Calculated properties

r²SCAN+U predicts that Cu2HfO4 (copper hafnium oxide) (I41/a) has a volumetric mass density of 8.70 g/cc and a ΔE vs. competing phases of 41 meV/atom.
r²SCAN predicts that the Ru-Zn compound RuZn3 (Pm-3m) has a volumetric mass density of 9.24 g/cc, a ΔE vs. competing phases of -28 meV/atom, a cohesive energy of 2.85 eV atom⁻¹ and a total density of states (TDOS) at EF of 0.33 per eV per atom.
r²SCAN predicts that LiSc2C (lithium scandium carbide) (P3m1) has a volumetric mass density of 2.32 g/cc, a ΔE vs. competing phases of 114 meV/atom, a cohesive energy of 4.63 eV atom⁻¹ and a total density of states (TDOS) at EF of 0.29 per eV per atom.
r²SCAN predicts that Pr2CuTaO6 (praseodymium copper tantalum oxide) (P21/c) has a volumetric mass density of 7.73 g/cc and a ΔE vs. competing phases of 92 meV/atom.
r²SCAN predicts that the Ba-Mg-Au compound Ba4MgAu5 (P21/m) has a volumetric mass density of 8.27 g/cc, a ΔE vs. competing phases of 38 meV/atom, a cohesive energy of 3.42 eV atom⁻¹ and a total density of states (TDOS) at EF of 0.62 per eV per atom.
r²SCAN gives Al4Si2C5 (P1) a volumetric mass density of 3.08 g/cc and a cohesive energy of 5.83 eV atom⁻¹.
r²SCAN predicts that the Co-Pt compound CoPt (P-3m1) has a volumetric mass density of 15.69 g/cc, a cohesive energy of 5.26 eV atom⁻¹ and a total density of states (TDOS) at EF of 0.604 per eV per atom. Experiment gives CoPt (phase not stated) a density of 15.74 g/cm³ (annealed, partially ordered).
r²SCAN+U+rVV10 predicts that Cr12Ge6O27Cl4F2 (C2) has a volumetric mass density of 3.75 g/cc and a ΔE vs. competing phases of 61 meV/atom.
r²SCAN predicts that CaCu2O4 (calcium copper oxide) (I-42d) has a volumetric mass density of 4.31 g/cc and a cohesive energy of 4.40 eV atom⁻¹.
r²SCAN gives MgTi3C2N2 (I4/mmm) a volumetric mass density of 4.60 g/cc, a ΔE vs. competing phases of 90 meV/atom, a cohesive energy of 6.27 eV atom⁻¹ and a total density of states (TDOS) at EF of 0.07 per eV per atom.
r²SCAN+rVV10 predicts that CdHfO3·H2O (Amm2) has a volumetric mass density of 6.75 g/cc and a cohesive energy of 5.12 eV atom⁻¹.
r²SCAN+rVV10 predicts that LiBi4S7 (lithium bismuth sulfide) (P1) has a volumetric mass density of 5.97 g/cc, a ΔE vs. competing phases of 63 meV/atom and a cohesive energy of 3.29 eV atom⁻¹.
r²SCAN gives RbAsN2 (I-42d) a volumetric mass density of 5.06 g/cc and a cohesive energy of 3.24 eV atom⁻¹.
r²SCAN+rVV10 gives CdBrCl (Pnma) a volumetric mass density of 4.78 g/cc, a ΔE vs. competing phases of 12 meV/atom and a cohesive energy of 2.58 eV atom⁻¹.
r²SCAN+rVV10 predicts that tapiolite FeTa2O6 has a volumetric mass density of 8.28 g/cc, a ΔE vs. competing phases of -14 meV/atom and a cohesive energy of 7.08 eV atom⁻¹. As measured, FeTa2O6 (P42/mnm) has a density of 7.9 g/cm³ (tapiolite).
r²SCAN predicts that CdS (cadmium sulfide) (P42/mnm) has a volumetric mass density of 4.50 g/cc, a ΔE vs. competing phases of 39 meV/atom and a cohesive energy of 2.78 eV atom⁻¹. Measurements on CdS (P63mc) find a cohesive energy of 2.85 eV per atom (Born-Haber cycle). Measurements on CdS (phase not stated) find a density of 4.82 g/cm³ (single crystal, hexagonal, class 6mm).
HSEsol gives CuCd26Se26At (F-43m) a volumetric mass density of 5.77 g/cc and a ΔE vs. competing phases of 11 meV/atom.
r²SCAN gives LiMg4CrF12 (lithium magnesium chromium fluoride) (P21212) a volumetric mass density of 3.29 g/cc, a ΔE vs. competing phases of 12 meV/atom and a cohesive energy of 4.85 eV atom⁻¹.
r²SCAN predicts that Mg2GeSe3 (P-3m1) has a volumetric mass density of 4.65 g/cc, a ΔE vs. competing phases of 82 meV/atom and a cohesive energy of 3.47 eV atom⁻¹.
r²SCAN gives HfTi3O8 (hafnium titanium oxide) (C222) a volumetric mass density of 5.17 g/cc, a ΔE vs. competing phases of 26 meV/atom and a cohesive energy of 7.01 eV atom⁻¹.
r²SCAN predicts that La3Mg3HfTaO12 (Fddd) has a volumetric mass density of 6.36 g/cc, a ΔE vs. competing phases of 16 meV/atom and a cohesive energy of 6.73 eV atom⁻¹.
r²SCAN+rVV10 predicts that RuOsP4 (ruthenium osmium phosphide) (P2/m) has a volumetric mass density of 7.87 g/cc, a ΔE vs. competing phases of 0 meV/atom and a cohesive energy of 5.55 eV atom⁻¹.
r²SCAN+rVV10 gives ScP (scandium phosphide) (F-43m) a volumetric mass density of 2.45 g/cc and a cohesive energy of 5.01 eV atom⁻¹. In experiments on ScP (Fm-3m), the density is 3.28 g/cm³ (X-ray) and the cohesive energy is 1062 kJ/mol, or 5.503 eV per atom (heats of formation).
r²SCAN+rVV10 predicts that NdCoGe (neodymium cobalt germanide) (P4/nmm) has a volumetric mass density of 7.70 g/cc, a ΔE vs. competing phases of 31 meV/atom and a total density of states (TDOS) at EF of 0.31 per eV per atom.